Computed values

Y4N2STe2 (C2/m, #12) / HSE06 / atomic volume: 24 A^3/atom
RbHgTlCl6 (P312, #149) / BLYP / effective mass of electrons: 0.75 m0
Fe3CoNi12 (P4/mmm) / HISS / N(E) within ~0.4 eV of EF: 0.163 states/eV per atom / spin polarization P close to the Fermi level: 7.43 % / largest local spin magnetic moment μ_spin: 3.595 Bohr magnetons
ScNbCN (P-6m2, #187) / PET-MAD-S 1.6 (machine-learned potential) / atomic volume: 11 A^3/atom